Simulation summary

r²SCAN predicts that dissolved Co in MoSi₂ in I4/mmm, tetragonal (Δμi ≤ 0 and vacancy E_f ≥ 0 as the only bounds on the rich limits, no limits from other compounds) (remark: not checked against measurements; may not be converged with the cell's size; this route is in doubt) has a Mo-rich equilibrium activation enthalpy of interstitial diffusion, with its most stable site as the zero of energy of 4.57 eV and a Si-rich equilibrium activation enthalpy of interstitial diffusion, with its most stable site as the zero of energy of 5.19 eV.
HSE gives an O vacancy near the interface of SiO2 on the polar faces of 4H-SiC (model 3) (1.1 Å into the amorphous SiO2 from interface 1, the Si face, (0001), of 4H-SiC against SiO2, at a site bonded to 2 Si) (remark: one site in one model; a metastable level; this method missed its lab check) an E(+1/0) − EV, with EV of amorphous SiO₂ of 3.08 eV and a trap depth below the conduction band of amorphous SiO₂, +1/0 transition of 4.39 eV.
LAK on r2SCAN geometries gives an O atom (bonded to 1 In, 1 Ga and 1 Zn; 3.39 Å from the defect) at an O vacancy (charge 0; the missing O was bonded to 2 Ga and 1 Zn; nearest metals Ga at 1.5 Å, Zn at 1.8 Å, In at 2.5 Å, Ga at 3.0 Å and Zn at 3.2 Å) in amorphous indium gallium zinc oxide with an atomic ratio of In:Ga:Zn = 2:3:1 (remark: such values missed their lab check; a learned potential made the glass) an electric quadrupole coupling constant C_Q of the O-17 nucleus of 1.71 MHz.
BEEF-vdW on rescaled rev-vdW-DF2 geometries predicts that inward migration of atomic fluorine at the (100) surface of tungsten (1.2 F atoms/nm², from the lowest-energy site within 2.15 Å below the surface to the lowest-energy site at a depth of 2.15–4.3 Å) (remark: not checked against measurements) has an overall energy barrier without zero-point correction of 0.79 eV.
r2SCAN on HSE06 geometries gives the F_O–Y_Zr complex in zircon-type ZrSiO₄ (charge +1, spin 1/2, about C1 symmetry, nucleus: O with 1 Si at 1.60 Å, 1 Zr at 2.21 Å and 1 Y at 2.33 Å, 2.53 Å from the atom with the most spin) a ¹⁷O quadrupolar coupling constant CQ of -2.93 MHz and a spin-up minus spin-down electron count in the atom's Voronoi cell of 0.065 electrons.
HISS gives an O vacancy with added S near the interface of HfO2 on Si(001) (0.3 Å into the amorphous HfO2 from interface 1, the upper (001) face of Si against HfO2) (remark: one site in one model; a metastable level in HSE06; includes a wider rearrangement of the stack; the same calculation in HSE06 missed its lab check) a +2/+1 trap level above the silicon valence band edge of 1.32 eV.
r²SCAN gives Br at the Σ9 symmetric tilt boundary with GB plane (114) and tilt axis [1-10] in bcc Mo (segregation site: most compressed Mo, boundary area per solute atom = 0.84 nm²) (remark: this method missed its lab check) a ΔE_seg (bulk Mo substitutional reference, negative = exothermic segregation) of -1.65 eV.
r2SCAN-D4/SMD//B3LYP-D4 predicts that the wet-etch scission of the Si-Si bond of the Si-rich SiN_x model cluster SiH₂(NH₂)-SiH₃ by OH⁻ (3 extra explicit H2O, [etchant] = 1 M, associative pathway) (remark: this method missed its lab check) has an overall free-energy barrier ΔG‡ (25 °C, largest climb from the reactants or any earlier minimum) of 33.4 kJ mol⁻¹ and a log10 of the Eyring rate constant per bond (s⁻¹) at 25 °C and 1 M etchant of 6.9.
collision-limit rate theory on PW6B95-D3(BJ)//ωB97X-D3(BJ) predicts that the gas-phase ligand exchange CuI + Al(N(CH3)2)3 → Cu(N(CH3)2) + Al(N(CH3)2)2I (remark: not checked against measurements; no saddle was found, and the real rate may be far lower; the pair may be trapped as a complex) has a base-10 logarithm of an upper limit to the limiting high-pressure rate constant k∞ in cm³ molecule⁻¹ s⁻¹ at 100 °C of -25.0, a base-10 logarithm of an upper limit to the limiting high-pressure rate constant k∞ in cm³ molecule⁻¹ s⁻¹ at 200 °C of -21.3, a base-10 logarithm of an upper limit to the limiting high-pressure rate constant k∞ in cm³ molecule⁻¹ s⁻¹ at 300 °C of -18.9 and a base-10 logarithm of an upper limit to the limiting high-pressure rate constant k∞ in cm³ molecule⁻¹ s⁻¹ at 400 °C of -17.2.
transition-state theory on r2SCAN+rVV10 with rev-vdW-DF2's prefactor gives a single Cl adatom on bare θ-TaN(0001), ending in Ta (remark: this method missed its lab check on barriers; the program warned about an electronic state; the slab's magnetism may be an artefact) a hopping rate per path in the easiest direction at 25 °C of 16000 s⁻¹, a hopping rate per path in the easiest direction at 100 °C of 790000 s⁻¹, a hopping rate per path in the easiest direction at 250 °C of 6.7e+07 s⁻¹ and a hopping rate per path in the easiest direction at 400 °C of 8e+08 s⁻¹.
r2SCAN + T-matrix and Boltzmann transport gives a Ni_Si center in c-Si (defect charge -1, spin moment 1 μB, 1×10²⁰ defects per cm³, phonon-electron scattering not included) (remark: this method missed its lab check on dopants that give free carriers; leaves out scattering by the defect's spin or reorientation; rough, as its electronic state depends on the k-points; sensitive to a small gap between the defect's levels) a κph at T = 200 K of 57.1 W/m·K, a κph at T = 400 K of 37.8 W/m·K and a κph at T = 600 K of 29.2 W/m·K.
HSE gives the Cl_O–Cl_O complex in alpha-Al₂O₃ in R-3c, rhombohedral (charge +1, spin 1/2, about C1 symmetry, nucleus: Al with 6 O at 1.93 to 2.01 Å, 2.63 Å from the atom with the most spin) (remark: this charge is never the stable one) a ²⁷Al quadrupolar coupling constant of -3.93 MHz, an asymmetry of the EFG tensor of 0.10, a spin-up minus spin-down electron count in the atom's Voronoi cell of 0.152 electrons, a local s-channel spin population (PAW-sphere projection) of 0.025 electrons, a p-orbital spin population in the atom's PAW sphere of 0.029 electrons and a d contribution to the site's PAW-sphere spin magnetisation of 0.017 electrons.